Compound & Symmetry & Case & Theory & Remark & Result \\
\hline
C$_2$PtRb$_2$ & P$\bar{3}$m1 & - & DFT-LDA & doubtful: it includes the strain energy of another functional's geometry & formation energy 0.0 eV/atom \\
C$_4$CdHgN$_4$Se$_4$ & I$\bar{4}$ & - & DFT (PBEsol) & - & static ε$_r$ 6 \\
Pd9AlIn2 & Immm & - & vdW-DF-cx & doubtful: it includes the strain energy of another functional's geometry & formation energy -0.5 eV/atom \\
Fe$_5$Hf & F$\bar{4}$3m & uniaxial strain ∥ [110]: +2.4% & HSE06 hybrid DFT & - & electronic DOS in a window of about ±0.2 eV centered on the Fermi energy 0.207 states/eV per atom; degree of spin polarisation around E$_F$ 24.77 %; maximum site-projected spin moment 3.194 μB; strain energy E$_s$ 5.412 meV atom⁻¹; σ (uniaxial, tension positive) 5.080 GPa \\